Formula; Space group; System; Functional; Result
stibnite Sb2S3; Pnma; +4.5% biaxial strain in the (001) plane, other dimensions held; rVV10; "strain energy per atom 22.45 meV per atom; half-trace of the in-plane stress tensor (compression negative) 2.787 GPa"
ordered KNa0.25Li0.75S0.5Se0.5; #42; -; GGA-PBEsol; "direction-averaged optical dielectric constant 3.881; direction-averaged n(0) 1.970"